Simulation summary

## Cu3Si [Pmm2]
LDA results
DOS near EF (about ±0.2 eV): 0.258 states/eV per atom
mean carrier speed at the Fermi energy: 9.101 10⁵ m/s

## Na4ZnAsP [R3m]
HSE06 results
density ρ: 2.385 g cm⁻³
average nearest-neighbor distance ⟨dNN⟩: 2.648 Å
cell length a: 5.047 Å
c lattice constant: 24.93 Å
avg. NN distance (As): 2.300 Å
avg. NN distance (P): 2.210 Å

## CoPd7 [I4/mmm]
PBEsol results
isotropic aggregate VS: 2.483 km/s
Debye temperature (elastic): 343.1 K

## RuCu4Al5 [P4/m]
HSE06 results
DOS near EF (about ±0.2 eV): 0.191 states/eV per atom

## Sn3NO4F3 [R3]
HSE06 results
computed direct gap Eg,dir: 2.764 eV
orientationally averaged effective hole mass (harmonic average): 3.086 m₀

## CdZn5Te6 [R3m]
r2SCAN results
effective mass of electrons: 0.11 m₀

## HgAl2 [Fm-3m], on the lattice of AuAl2
SOGGA results
computed E_gap: 0.00 eV

## Lu2Si2O7 [Fd-3m]
r2SCAN results
remark: without LO-TO splitting
highest-frequency Γ mode without LO–TO splitting: 808 1/cm

## LiTaOsGe [F-43m], on the lattice of LiTaOsSi
PBE0 results
computed E_gap: 1.85 eV

## GaBP2 [P-4m2], +0.8% uniaxial strain along [100]
PBEsol results
strain energy: 0.581 meV per atom
applied uniaxial stress (σ > 0 for tension): 1.652 GPa

## Ba2HfZrAu4Ga4 [Imm2]
PBEsol results
V/N: 22.3 Å³ per atom

## In4As3P [Pm-3m]
r2SCAN results
DOS near EF (about ±0.4 eV): 0.488 states/eV per atom
frequency of the highest optical mode at Γ in the computed cell: 194.7 1/cm
excess enthalpy over a mechanical mixture of Fm-3m InP and Fm-3m InAs: 8.862 meV per atom

## Ca2AgPtIn4 [Amm2]
r2SCAN results
V/N: 23.3 Å³ per atom

## LaCu2In3 [P6/mmm]
HSEsol results
B0: 82 GPa

## Mo3AlGa2Sb3 [Fmm2], -2.4% biaxial strain in the (100) plane
HSE06 results
V/N: 16.3 Å³ per atom

## LuCdPO [R-3m]
HSE06 results
computed direct gap Eg,dir: 1.286 eV